Computed values

## HgPb3Se4 (P-43m)
GAM results
remark: doubtful: the cell and its end members may not have kept one structure
energy of mixing from HgSe and PbSe in the F-43m structure: 25.99 meV/atom